{"compound": "non-crystalline In-Zn oxide of metal composition In:Zn = 1:1", "system": "Zn atom (bonded to 4 O; 2.74 Å from the defect) at interstitial H (charge -1; as a hydroxyl; nearest metals In at 2.6 Å, In at 2.6 Å, Zn at 2.7 Å, In at 2.7 Å and Zn at 2.7 Å)", "method": "r2SCAN", "remark": "not checked against measurements; a learned potential made the glass; the structure isn't a minimum in HSE06; it may ionize in a larger cell; metals trap two of the electrons, and in HSE06 such forms are almost never as stable as charge +1; includes a lasting rearrangement of the glass; without the cell's charged background, about 0.2 eV higher per unit of positive charge; with the core hole its sign may differ", "initial-state contribution to the Zn 1s binding energy shift from the average over Zn atoms in the defect-free film [eV]": 0.33, "initial-state contribution to the Zn 1s binding energy shift, referenced to the same atom with no defect present [eV]": 0.10}
{"compound": "gas-phase dissociative ionization e⁻ + Ta(tBu)Cl4 → TaCl4⁺ + tBu + 2 e⁻", "method": "PBE0-D3(BJ)//ωB97X-D3(BJ)", "remark": "not checked against measurements", "0 K thermochemical limit for the reaction [eV]": 8.93}
{"compound": "La/Al co-substituted Sr3Ti2O7 (Ruddlesden-Popper phase, 2 La replacing Sr and 2 Al replacing Ti in 2 f.u.)", "system": "lowest arrangement found, stress-free, space group Cmcm, the ideal Ruddlesden-Popper cell's axes a ≤ b, single domain at 0 K and fixed strain", "method": "r2SCAN+rVV10 with PBEsol's Born charges and ε∞", "remark": "this method missed its lab check", "lowest eigenvalue of ε(0)": 18.6, "second-largest principal static dielectric constant": 30.6, "static dielectric constant κ along the highest-permittivity principal axis": 31.1}
{"compound": "4H-SiC", "space_group": "P63mc", "system": "Sn on C's site, 4H polytype, hexagonal (h) C site, charge +1, 1 unpaired electron, no free-carrier scattering, averaged over directions", "method": "r2SCAN + T-matrix and Boltzmann transport", "remark": "this method missed its lab check on dopants that give free carriers; the defect's scattering is probably a little low; leaves out scattering by the defect's spin or reorientation; rough, as its electronic state depends on the k-points", "lattice thermal conductivity κL (300 K, 1e17 defects/cm³) [W/(m K)]": 422, "lattice thermal conductivity at 300 K for a defect concentration of 1 × 10¹⁸ cm⁻³ [W/(m K)]": 385, "lattice thermal conductivity at 300 K for a defect concentration of 1 × 10¹⁹ cm⁻³ [W/(m K)]": 276, "κL at 300 K with 1 × 10²⁰ defects/cm³ [W/(m K)]": 121}
{"compound": "m-zirconium dioxide", "system": "substitutional carbon on the oxygen site, charge +1, spin 1/2, on the O site with 3 Zr at a mean 2.09 Å, about C1 symmetry, nucleus: Zr with 7 O at 2.04 to 2.31 Å, 3.22 Å from the atom with the most spin", "method": "HSE06", "remark": "this charge is never the stable one; the isotropic part is numerically unsure by about 3 MHz; the isotropic part lacks core polarization", "isotropic ⁹¹Zr HFCC [MHz]": -11.9}
{"compound": "NiSi (nickel monosilicide)", "space_group": "Pnma, #62", "system": "helium trapped by the silicon vacancy, He next to 6 Ni and 4 Si, including the vacancy's formation, He taken from He gas, removed Si referred to the pure element", "method": "r2SCAN+rVV10 on rescaled r2SCAN geometries", "remark": "not checked against measurements", "dissolution energy neglecting zero-point vibrations [eV]": 3.26, "zero-point-corrected dissolution energy (zero-point term from r²SCAN) [eV]": 3.34}
{"compound": "gaseous RuH(CO)4", "system": "name: tetracarbonylhydridoruthenium", "method": "PBE0-D3(BJ)//ωB97X-D3(BJ)", "remark": "not checked against measurements", "IP_vert [eV]": 7.87, "ionization energy (adiabatic) [eV]": 7.02, "vertical EA [eV]": 1.94, "adiabatic electron affinity (EA_a) [eV]": 2.57, "vertical detachment energy of the anion [eV]": 3.45}
{"compound": "cubic yttria", "space_group": "Ia-3, #206", "system": "diffusion of yttrium-site silicon via yttrium vacancies, path: the lowest for long-range travel, charge -2", "method": "HSE06", "remark": "a rival form or path lies close; not checked against measurements", "lowest principal value of the elastic dipole difference, saddle point minus orientation-averaged ground state (positive = expansive) [eV]": -19.9, "middle eigenvalue of ΔP = P_saddle − ⟨P_ground state⟩, with ⟨ ⟩ the average over orientations (positive for lattice expansion) [eV]": 0.3, "highest principal value of the activation elastic dipole tensor (saddle point minus orientation-averaged ground state, positive for expansion) [eV]": 2.1}
{"compound": "gaseous TiI4", "system": "name: titanium tetraiodide", "method": "B2GP-PLYP-D3(BJ)//ωB97X-D3(BJ)", "IP_vert [eV]": 9.11}
{"compound": "gaseous Al(SiMe3)Cl2", "system": "name: dichloro(trimethylsilyl)aluminium", "method": "ωB97M-V without VV10//ωB97X-D3(BJ)", "magnitude of the dipole moment [D]": 3.07}
{"compound": "CO adsorbed on α-cristobalite SiO2(101) with 2.4 OSiMe3 and 2.4 OH per nm²", "system": "coverage 0.61 per nm², intact", "method": "r2SCAN+rVV10", "remark": "one of several forms of this termination", "shortest adsorbate-surface C(ads)···H(surf) contact (non-bonded) [Å]": 2.12, "largest Δr(C–O) upon adsorption [Å]": -0.001}
{"compound": "a-InGaZnO (In:Ga:Zn = 3:1:2)", "system": "O atom (bonded to 3 In and 1 Zn; 3.61 Å from the defect) at an O vacancy (charge 0; the missing O was bonded to 1 In and 3 Zn; nearest metals In at 1.7 Å, Zn at 2.0 Å, Zn at 2.3 Å, Zn at 2.5 Å and Zn at 3.4 Å)", "method": "LAK on r2SCAN geometries", "remark": "such values missed their lab check; a learned potential made the glass; it may ionize in a larger cell", "¹⁷O quadrupolar coupling constant C_Q [MHz]": 1.11}
{"compound": "GaN(10-10) (clean surface)", "system": "etch step Br2(g) → Br (on 1 Ga) + Br (on 1 N) (Br2 breaking its Br-Br bond), 0.99 nm² cell", "method": "transition-state theory on HSE06-D3(BJ)//r2SCAN+rVV10", "remark": "not checked against measurements; a lower path may exist", "log₁₀[k(25 °C)/s⁻¹] for reaction from the adsorbed complex": 10.3, "log₁₀[k(250 °C)/s⁻¹] for reaction from the adsorbed complex": 11.2, "log₁₀[k(600 °C)/s⁻¹] for reaction from the adsorbed complex": 11.6}
{"compound": "isolated neutral Sb–Sb diatomic system", "system": "lowest electronic state found, head-on collision, by centre-of-mass energy", "method": "scalar-relativistic ωB97M-V", "remark": "not checked against measurements", "closest-approach distance at 1 eV [Å]": 2.012, "closest-approach distance at 3 eV [Å]": 1.932, "closest-approach distance at 10 eV [Å]": 1.766, "closest-approach distance at 30 eV [Å]": 1.540, "closest-approach distance at 100 eV [Å]": 1.253, "closest-approach distance at 300 eV [Å]": 1.002}
{"compound": "the gas-phase dissociative ionization e⁻ + SeMeBr → SeMe + Br⁺ + 2 e⁻", "method": "ωB97M-V//ωB97X-D3(BJ)", "remark": "not checked against measurements", "0 K thermochemical limit for the reaction [eV]": 13.79}
{"compound": "a-HfO2 with OH coverage of 6.7 nm⁻²", "system": "F atom (bonded to 2 Hf of the surface) of reacted ClF3 (split into ClF (with no bond to the surface) and 2 × F (on Hf)), coverage 0.84 per nm²", "method": "PBEsol ΔSCF on r2SCAN+rVV10 geometries", "remark": "not checked against measurements; one small patch, and a learned potential made the glass; other products may be lower", "F 1s binding energy shift relative to the average over inequivalent F atoms bonded to Cl in gas-phase ClF3 [eV]": -4.30}
{"compound": "CH3F* on tetragonal MoSi2(110) (Mo/Si termination)", "method": "rev-vdW-DF2", "remark": "this method missed its lab check on binding energies", "harmonic-oscillator adsorption free energy at 10 Pa, 200 °C [eV]": 0.65, "harmonic-oscillator adsorption free energy at 10 Pa, 300 °C [eV]": 0.86, "harmonic-oscillator adsorption free energy at 10 Pa, 400 °C [eV]": 1.07}
{"compound": "Li2Rh3B2", "space_group": "Pbam, #55", "system": "r2SCAN structure, axes c < a < b", "method": "PBEsol", "ballistic-limit conductance per cross-sectional area, current crossing the (111) plane [×10¹⁵ S/m²]": 0.366}
{"compound": "CeMg2Si2-type BaPd2As2", "system": "r2SCAN structure", "method": "r2SCAN+SOC + Boltzmann transport with a constant mean free path", "remark": "the same calculation in r2SCAN missed its lab check", "ordinary Hall coefficient R0 at 295 K in a weak field parallel to a (negative for electron-like carriers) [×10⁻¹⁰ m³/C]": 2.45, "ordinary weak-field Hall coefficient at 295 K with the field along the c axis (negative for electron-like carriers) [×10⁻¹⁰ m³/C]": 0.056, "low-field ordinary Hall constant at 295 K, averaged over field directions (positive if hole-like) [×10⁻¹⁰ m³/C]": 1.65}
{"compound": "monolayer GeSe in the SnS structure", "system": "at -1% biaxial strain, uniform polarization reversal at fixed lattice", "method": "r2SCAN", "remark": "not checked against measurements; the gap closes away from the polar form, so it's sensitive to the k-mesh", "ferroelectric switching barrier [meV per 4-atom cell]": 475.33}
{"compound": "the reaction Ru(cyclo[C(CH2CH2)CHCHCHCH])(EtCp)* → Ru(EtCp)* + cyclo[C(CH2CH2)CHCHCHCH]* on Ru(10-11)", "method": "RPBE//rev-vdW-DF2", "remark": "this method puts whole depositions too far uphill", "energy change of the surface reaction, each species adsorbed on its own [eV]": -0.89}
{"compound": "gaseous SbCl(NCO)", "system": "name: chloro(isocyanato)antimony", "method": "ωB97M-V//ωB97X-D3(BJ)", "remark": "not checked against measurements", "adiabatic electron affinity (EA_a) [eV]": 1.97}
{"compound": "O_i near the a-HfO2/a-In3GaZn2O8 interface", "system": "5.8 Å into the amorphous In3GaZn2O8 from interface 2, bonded to 1 O at charge +2, bonded to 1 Ga + 2 In + 1 Zn at charge -2", "method": "HISS", "remark": "one site in one model; includes a wider rearrangement of the stack; the defect moves or rebonds away from this site; not converged with the cell's size; the same calculation in HSE06 missed its lab check", "effective correlation energy U for defect charge q = +1 [eV]": -0.94}
{"compound": "non-crystalline In-Ga oxide of metal composition In:Ga = 1:1", "system": "O atom (bonded to 2 In and 1 Ga; 3.25 Å from the defect) at interstitial H (charge -1; as a hydroxyl; nearest metals In at 2.7 Å, In at 2.7 Å, Ga at 2.9 Å, In at 3.0 Å and In at 3.0 Å)", "method": "HSE06 on r2SCAN geometries", "remark": "such values missed their lab check; a learned potential made the glass; metals trap two of the electrons, and in HSE06 such forms are almost never as stable as charge +1", "¹⁷O quadrupolar coupling constant C_Q [MHz]": 5.48}